Simulation summary

Q: What does rSCAN give for the (001) face of W3Ge2Si4 (space group C2/m) (9.0 Å thick layer)?
A: The density of states within about 0.2 eV of the Fermi level is 0.462 states/eV per atom.